Computed values

r²SCAN+U gives Ca3Fe2Mo2O12 in P1 a mean Bader charge (Ca) of 1.61 e, a mean Bader charge (Fe) of 1.96 e, a mean Bader charge (Mo) of 2.91 e and a mean Bader charge (O) of -1.21 e.
DFT (r2SCAN) gives La₃MgCu₂ in P4/mmm, tetragonal a mean Bader charge (La) of 1.02 e, a mean Bader charge (Mg) of -0.44 e and a mean Bader charge (Cu) of -1.31 e.
DFT (r2SCAN) predicts that Na₂Mn₂VSe₆ in C2/m, monoclinic has a mean Bader charge (Na) of 0.86 e, a mean Bader charge (Mn) of 1.21 e, a mean Bader charge (V) of 1.40 e and a mean Bader charge (Se) of -0.92 e.
DFT (r2SCAN) gives CaPd₂Au₁₀ in Fmmm, orthorhombic a mean Bader charge (Ca) of 1.54 e, a mean Bader charge (Pd) of -0.01 e and a mean Bader charge (Au) of -0.15 e.
DFT (r2SCAN) predicts that La₂AgIn₃ in Cm, monoclinic has a mean Bader charge (La) of 1.37 e, a mean Bader charge (Ag) of -0.82 e and a mean Bader charge (In) of -0.64 e.
DFT (r2SCAN) predicts that CsLa(SeO4)2 in P-3 has a mean Bader charge (Cs) of 0.92 e, a mean Bader charge (La) of 2.33 e, a mean Bader charge (Se) of 3.00 e and a mean Bader charge (O) of -1.16 e.
r²SCAN+U predicts that HgIn₂NpBr₆ in R3, rhombohedral has a mean Bader charge (Hg) of 0.01 e, a mean Bader charge (In) of 0.77 e, a mean Bader charge (Np) of 2.16 e and a mean Bader charge (Br) of -0.62 e.
DFT (r2SCAN) predicts that Y₅ScMg₆ in Cmmm, orthorhombic has a mean Bader charge (Y) of 0.99 e, a mean Bader charge (Sc) of 0.90 e and a mean Bader charge (Mg) of -0.97 e.